First-principles data

Task: estimate the optPBE-vdW result for a (11-20)-oriented surface of ScAgGe (space group P-6m2, hexagonal) (film thickness 6.5 Å) (remark: doubtful: it includes the strain energy of another functional's geometry).
Answer: E_surf 1.19 J/m2

Task: estimate the DFT-PBEsol result for a (11-20)-oriented surface of CuFeSb (space group R3m, rhombohedral) (film thickness 8.1 Å).
Answer: E_surf 1.24 J/m2

Task: estimate the DFT-PBEsol result for a (1 0 0)-oriented surface of AuGa (space group Pnma, orthorhombic) (film thickness 9.1 Å).
Answer: E_surf 1.03 J/m2

Task: estimate the DFT (r2SCAN) result for a (1 0 1)-oriented surface of RhPdBi4 (space group P4/mmm, tetragonal) (film thickness 7.7 Å).
Answer: E_surf 0.53 J/m2

Task: estimate the DFT (LDA) result for a (0001)-oriented surface of molybdenum digermanide (space group P6_222, hexagonal) (film thickness 11.2 Å) (remark: doubtful: it includes the strain energy of another functional's geometry).
Answer: E_surf 1.69 J/m2

Q: What does DFT (r2SCAN) give for a (0 1 0)-oriented surface of CuNiSbS3 (space group P2_12_12_1, orthorhombic) (film thickness 3.7 Å)?
A: The E_surf is 0.55 J/m2.

Q: What does HSEsol give for a (1 1 0)-oriented surface of ordered Ba0.5Ca0.5Au (space group Fm-3m, cubic) (film thickness 10.7 Å) (remark: doubtful: it includes the strain energy of another functional's geometry)?
A: The E_surf is 0.40 J/m2.

Task: estimate the DFT-PBEsol result for a (1 1 0)-oriented surface of Ti2WCu (space group P4/mmm, tetragonal) (film thickness 8.9 Å).
Answer: E_surf 2.37 J/m2

Task: estimate the r2SCAN+D3(BJ)-ATM result for a (0 1 0)-oriented surface of yttrium orthoaluminate (space group Pmc2_1, orthorhombic) (film thickness 11.3 Å).
Answer: E_surf 1.59 J/m2

Q: What does DFT-PBEsol give for a (0 1 0)-oriented surface of GaAlPSb (space group Cm, monoclinic) (film thickness 10.2 Å)?
A: The E_surf is 0.56 J/m2.

Q: What does SOGGA give for a (0 1 0)-oriented surface of Co5NiGa6 (space group Cmmm, orthorhombic) (film thickness 18.1 Å) (remark: doubtful: it includes the strain energy of another functional's geometry)?
A: The E_surf is 1.76 J/m2.

Task: estimate the DFT (r2SCAN) result for a (1 0 1)-oriented surface of K3OBr (space group P4/mbm, tetragonal) (film thickness 10.6 Å).
Answer: E_surf 0.35 J/m2

Q: What does PET-OMAD-S (machine-learned potential) give for a (1 0 0)-oriented surface of Ta2MoGa2 (space group P4/mbm, tetragonal) (film thickness 13.4 Å)?
A: The E_surf is 2.57 J/m2.

Q: What does DFT (r2SCAN) give for a (1 0 1)-oriented surface of AuCuIn4 (space group P4/mmm, tetragonal) (film thickness 11.1 Å)?
A: The E_surf is 0.72 J/m2.

Task: estimate the DFT-PBEsol result for a (10-11)-oriented surface of HfFe6Sn6 (space group P6/mmm, hexagonal) (film thickness 12.2 Å) (remark: not the ground state).
Answer: E_surf 1.22 J/m2

Task: estimate the DFT (r2SCAN) result for a (0 1 0)-oriented surface of MnCo3Ga2 (space group Cmmm, orthorhombic) (film thickness 11.9 Å) (remark: doubtful).
Answer: E_surf 1.39 J/m2

Task: estimate the r2SCAN+SOC result for a (1 1 0)-oriented surface of Sc2RuPd (space group P4/mmm, tetragonal) (film thickness 9.1 Å).
Answer: E_surf 1.85 J/m2

Q: What does SevenNet-0 (machine-learned potential) give for a (1 0 0)-oriented surface of Hf2TiCrN4 (space group I-4m2, tetragonal) (film thickness 6.6 Å)?
A: The E_surf is 1.22 J/m2.

Q: What does r2SCAN+rVV10 give for a (11-20)-oriented surface of IrCo (space group P-6m2, hexagonal) (film thickness 7.9 Å)?
A: The E_surf is 3.16 J/m2.

Q: What does HISS give for the (110) surface of La2Ni (space group C2/m) (14.0 Å film) (remark: doubtful: it includes the strain energy of another functional's geometry)?
A: The E_surf is 0.77 J/m2.

Task: estimate the PET-OMat-S (machine-learned potential) result for a (0 1 0)-oriented surface of Mn2Ag2AlS6 (space group C2/m, monoclinic) (film thickness 15.2 Å).
Answer: E_surf 0.42 J/m2

Task: estimate the DFT-PBEsol result for a (1 0 0)-oriented surface of orthorhombic lithium indium sulfide (film thickness 3.4 Å).
Answer: E_surf 0.42 J/m2

Task: estimate the PET-OMat-S (machine-learned potential) result for a (10-10)-oriented surface of La3RhAl3Ge2 (space group P-62m, hexagonal) (film thickness 12.5 Å).
Answer: E_surf 0.83 J/m2

Task: estimate the PET-OMat-S (machine-learned potential) result for the (010) surface of CaGa4 (space group C2/m) (12.1 Å film) (remark: doubtful).
Answer: E_surf 0.78 J/m2

Q: What does hybrid DFT (HSE06) give for a (1 0 0)-oriented surface of LaNbPO (space group P4/nmm, tetragonal) (film thickness 8.0 Å) (remark: doubtful: it includes the strain energy of another functional's geometry)?
A: The E_surf is 1.45 J/m2.

Q: What does DFT (LDA) give for a (0 1 0)-oriented surface of InGa2P2Sb (space group Imm2, orthorhombic) (film thickness 8.2 Å) (remark: doubtful: it includes the strain energy of another functional's geometry)?
A: The E_surf is 0.73 J/m2.

Task: estimate the hybrid DFT (HSE06) result for a (11-20)-oriented surface of Ca2NiCu (space group R3m, rhombohedral) (film thickness 4.0 Å) (remark: doubtful: it includes the strain energy of another functional's geometry).
Answer: E_surf 0.75 J/m2

Q: What does vdW-DF2 give for a (1 0 0)-oriented surface of PrRh2Si2 (space group I4/mmm, tetragonal) (film thickness 4.0 Å) (remark: doubtful: it includes the strain energy of another functional's geometry)?
A: The E_surf is 1.25 J/m2.

Q: What does BLYP give for a (11-20)-oriented surface of CrMo2CN2 (space group P-6m2, hexagonal) (film thickness 5.6 Å) (remark: doubtful: it includes the strain energy of another functional's geometry)?
A: The E_surf is 2.07 J/m2.

Q: What does vdW-DF2 give for a (11-20)-oriented surface of YPd2Sb (space group P6_3/mmc, hexagonal) (film thickness 11.3 Å) (remark: doubtful: it includes the strain energy of another functional's geometry)?
A: The E_surf is 0.75 J/m2.

Task: estimate the PBEsol+SOC result for a (1 1 0)-oriented surface of Fe4PdNi5 (space group Pmmm, orthorhombic) (film thickness 4.1 Å).
Answer: E_surf 2.25 J/m2

Q: What does DFT-PBEsol give for a (11-20)-oriented surface of NiAgCu2In2 (space group P3m1, trigonal) (film thickness 4.4 Å)?
A: The E_surf is 1.01 J/m2.